DFT results

rev-vdW-DF2 predicts that the band of the antisymmetric Si-C stretch of CH3 bonded to Si (one mode per cell) at the reacting site after the step O-H* + O-SiMe2(NMe2)* → (O)2SiMe2* + HNMe2 (earlier: SiMe2(NMe2)2 binds at O-H and loses NMe2 as HNMe2) on hydroxylated α-Al2O3(0001), with 15.3 bridging OH per nm² (1.4 nm² cell) (remark: such values missed their lab check in r2SCAN+rVV10; the product may have lower forms) has a harmonic vibrational wavenumber ν̃ of 667 cm-1.
ωB97M-V/SMD//B3LYP-D4 predicts that the cleavage of the Si–H bond in the silicon cluster model SiH(SiH<sub>3</sub>)<sub>2</sub>–H by HF in aqueous solution (6 further explicit waters, etchant at 1 mol/L, associative path) (remark: this method missed its lab check) has a ΔE<sub>el</sub>(separated reactants → reactant complex) of -24.2 kJ/mol, a ΔE<sub>el</sub>(separated reactants → TS1, Si–F formation + 2 H transfers) of 20.4 kJ/mol, a relative electronic energy of the adduct intermediate (separated reactants set to zero) of 10.9 kJ/mol, an E<sub>el</sub>(TS2, Si–H breaking and H transfer) − E<sub>el</sub>(separated reactants) of 31.7 kJ/mol and an E<sub>el</sub>(product complex) − E<sub>el</sub>(separated reactants) of -67.0 kJ/mol.